DFT results

We ran ωB97X-D3(BJ) on the gas-phase protolysis NbH2F3 + H2 → NbH3F2 + HF and found that its Nb-F distance (reacting bond in the first reactant) is 1.86 Å, its Nb-F Mayer bond order (reacting bond in the first reactant) is 0.97, its Hirshfeld charge on the Nb in the first reactant is 0.95 e, its H-H distance (reacting bond in the second reactant) is 0.76 Å and its H-H Mayer bond order (reacting bond in the second reactant) is 1.00.